Computed values

Formula	Symmetry	System	Method	Remark	Specific surface energy [J/m2]
Co<sub>2</sub>FeSi<sub>3</sub> (201) surface	P2<sub>1</sub>2<sub>1</sub>2<sub>1</sub>, No. 19	-	DFT-r2SCAN	-	2.09
Nb4Mn3Fe	Im-3m	(211) surface	DFT-r2SCAN	-	2.75
La3Ni2Cu9	Immm	(001) surface, no spin	DFT-r2SCAN	-	1.10
Mo<sub>3</sub>Ta<sub>2</sub>Mg<sub>2</sub>N<sub>8</sub> (102) surface	Cmcm, No. 63	-	DFT-r2SCAN	may be polar	2.50
Ga<sub>3</sub>Pt<sub>5</sub> (041) surface	Pbam, No. 55	-	DFT-r2SCAN	-	1.21
NiGeO2	P1	(110) surface	r2SCAN+U	may be polar	0.65
Ti<sub>4</sub>O<sub>3</sub>N (100) surface	Pm-3m, No. 221	-	DFT-r2SCAN	-	1.06
La<sub>3</sub>O<sub>4</sub> (01-13) surface	P-3m1, No. 164	-	DFT-r2SCAN	-	0.68
UO3	Pm-3m	(100) surface, another cut	DFT-r2SCAN	may be polar	1.77
CaLaYO4	Pnma	(100) surface	DFT-r2SCAN	-	1.33
orthorhombic MgGeN2	Pna21	(210) surface	DFT-r2SCAN	-	2.01
Pd<sub>2</sub>LaGe (201) surface	Pnma, No. 62	-	DFT-r2SCAN	-	1.03